Simulation summary

[LDA] Fe3Co4 (R-3m): electronic density of states near the Fermi level (within about 0.4 eV) = 1.110 states/eV per atom, degree of spin polarisation around E_F = -64.14 %, largest local spin magnetic moment μ_spin = 2.607 Bohr magnetons
[r2SCAN+rVV10] NiSn4Sb5 (Fmmm, No. 69): electronic density of states near the Fermi level (within about 0.4 eV) = 0.529 states/eV per atom